Simulation summary

| Crystal | Symmetry | Theory | Remark | Energy of mixing ΔE_mix (reference states: Fe2Ir4Pt3 and Fe2Rh4Pt3, both in space group C2/m) [meV per atom] |
|---|---|---|---|---|
| Fe2IrRh3Pt3 | #8 | TM | not the ground state; doubtful: it includes the strain energy of another functional's geometry | -5.291 |